Computed values

## RuLa<sub>3</sub>Sr (space group Pm-3m, cubic)
r²SCAN results
mean net atomic charge of Sr from Bader analysis: 0.86 e
mean net atomic charge of La from Bader analysis: 0.39 e
mean net atomic charge of Ru from Bader analysis: -2.04 e

## Mo<sub>4</sub>GdNa<sub>5</sub>O<sub>16</sub> (space group I4<sub>1</sub>/a, tetragonal)
r²SCAN results
mean net atomic charge of Na from Bader analysis: 0.90 e
mean net atomic charge of Gd from Bader analysis: 2.27 e
mean net atomic charge of Mo from Bader analysis: 2.73 e
mean net atomic charge of O from Bader analysis: -1.11 e

## Pb6As2PI3 (space group C2/m)
r2SCAN+rVV10 results
mean net atomic charge of Pb from Bader analysis: 0.78 e
mean net atomic charge of As from Bader analysis: -0.96 e
mean net atomic charge of P from Bader analysis: -1.07 e
mean net atomic charge of I from Bader analysis: -0.56 e

## Au<sub>3</sub>Ra<sub>4</sub> (space group C2/m, monoclinic)
r²SCAN results
mean net atomic charge of Ra from Bader analysis: 1.07 e
mean net atomic charge of Au from Bader analysis: -1.42 e

## AlCoGe (space group Pnma, orthorhombic)
r²SCAN results
mean net atomic charge of Co from Bader analysis: -1.31 e
mean net atomic charge of Al from Bader analysis: 1.93 e
mean net atomic charge of Ge from Bader analysis: -0.61 e

## AuCuTe<sub>4</sub> (space group P2/c, monoclinic)
r2SCAN+rVV10 results
mean net atomic charge of Cu from Bader analysis: 0.20 e
mean net atomic charge of Au from Bader analysis: -0.26 e
mean net atomic charge of Te from Bader analysis: 0.02 e

## MnPrO<sub>3</sub> (space group Pnma, orthorhombic)
r2SCAN+U results
mean net atomic charge of Pr from Bader analysis: 2.22 e
mean net atomic charge of Mn from Bader analysis: 1.80 e
mean net atomic charge of O from Bader analysis: -1.34 e

## AlGa<sub>3</sub>N<sub>4</sub> (space group Pm, monoclinic)
r²SCAN results
mean net atomic charge of Ga from Bader analysis: 1.65 e
mean net atomic charge of Al from Bader analysis: 2.48 e
mean net atomic charge of N from Bader analysis: -1.86 e

## SrSiAs2 (space group I-42d)
r2SCAN+rVV10 results
mean net atomic charge of Sr from Bader analysis: 1.46 e
mean net atomic charge of Si from Bader analysis: 1.36 e
mean net atomic charge of As from Bader analysis: -1.41 e

## AgCu<sub>8</sub> (space group I4/mmm, tetragonal)
r²SCAN results
mean net atomic charge of Cu from Bader analysis: 0.01 e
mean net atomic charge of Ag from Bader analysis: -0.09 e

## La3BiTe2 (space group P-3m1)
r2SCAN+rVV10 results
mean net atomic charge of La from Bader analysis: 1.52 e
mean net atomic charge of Bi from Bader analysis: -1.62 e
mean net atomic charge of Te from Bader analysis: -1.47 e

## RuRh3 (space group P4/mmm)
r²SCAN results
mean net atomic charge of Ru from Bader analysis: 0.17 e
mean net atomic charge of Rh from Bader analysis: -0.06 e

## K2LiAsBr6 (space group R-3, rhombohedral)
r2SCAN+rVV10 results
mean net atomic charge of K from Bader analysis: 0.87 e
mean net atomic charge of Li from Bader analysis: 0.91 e
mean net atomic charge of As from Bader analysis: 1.09 e
mean net atomic charge of Br from Bader analysis: -0.62 e

## Au<sub>2</sub>Ag<sub>4</sub>Ba<sub>3</sub> (space group C2/m, monoclinic)
r²SCAN results
mean net atomic charge of Ba from Bader analysis: 1.31 e
mean net atomic charge of Ag from Bader analysis: -0.52 e
mean net atomic charge of Au from Bader analysis: -0.93 e

## AlPd<sub>2</sub>Sc<sub>2</sub> (space group C2/c, monoclinic)
r²SCAN results
mean net atomic charge of Sc from Bader analysis: 1.57 e
mean net atomic charge of Pd from Bader analysis: -1.94 e
mean net atomic charge of Al from Bader analysis: 0.75 e

## Ga<sub>3</sub>CuGd<sub>2</sub> (space group P3m1, trigonal)
r²SCAN results
mean net atomic charge of Gd from Bader analysis: 1.46 e
mean net atomic charge of Cu from Bader analysis: -0.74 e
mean net atomic charge of Ga from Bader analysis: -0.73 e